compound; system; theory; remark; result
reaction dmbd* + O* → CH3C(CH)C(CH2)CH3* + OH* on Ru(0001); dmbd: 2,3-dimethylbutadiene; harmonic transition-state theory on r²SCAN+rVV10//rev-vdW-DF2; the same calculation in rev-vdW-DF2 missed its lab check on barriers; "log10 of the forward rate constant in s⁻¹ (200 °C, per site at unit coverages) -0.5; log10 of the forward rate constant in s⁻¹ (300 °C, per site at unit coverages) 1.9; log10 of the forward rate constant in s⁻¹ (400 °C, per site at unit coverages) 3.6; log10 of the backward rate constant in s⁻¹ (300 °C, per site at unit coverages) 4.2"
the reaction MoO(acac)* → MoO* + acac* on Mo(321); acac: acetylacetonate; harmonic transition-state theory on r²SCAN+rVV10//rev-vdW-DF2; "the same calculation in rev-vdW-DF2 missed its lab check on barriers; the barrier may be far too high, as the path may not begin at the reactant's lowest pose; no saddle, as the path falls straight to the products"; "log10 of the forward rate constant in s⁻¹ (200 °C) -3.4; log10 of the forward rate constant in s⁻¹ (300 °C) -0.5; log10 of the forward rate constant in s⁻¹ (400 °C) 1.5; log10 of the backward rate constant in s⁻¹ (300 °C, per site at unit coverages) 1.7"
the reaction Rh(acac)(CO)2* + O* → Rh(CH3C(O)CHC(CH2)O)(CO)2* + OH* on Rh(211); acac: acetylacetonate; harmonic transition-state theory on r²SCAN+rVV10//rev-vdW-DF2; "the same calculation in rev-vdW-DF2 missed its lab check on barriers; the slab's lower magnetic state isn't used"; "log10 of the forward rate constant in s⁻¹ (200 °C, per site at unit coverages) -0.6; log10 of the forward rate constant in s⁻¹ (300 °C, per site at unit coverages) 1.7; log10 of the forward rate constant in s⁻¹ (400 °C, per site at unit coverages) 3.3; log10 of the backward rate constant in s⁻¹ (300 °C, per site at unit coverages) -2.4"